Formula & Symmetry & Method & E_form [eV per atom] & experimental value \\
\hline
hexagonal Cs3Zr2Cl9 & P63/mmc, hexagonal & r2SCAN+rVV10 & -2.31 & - \\
triclinic Mn3S16 & P-1, triclinic & DFT-PBE & -0.21 & - \\
cubic PbZn2O4 & Fd-3m, cubic & DFT-r2SCAN & -1.30 & - \\
monoclinic Li2UO4 & C2/m, monoclinic & DFT-r2SCAN & -2.90 & Li2UO4 (Pnma): formation enthalpy -1968.2 kJ/mol (298.15 K) \\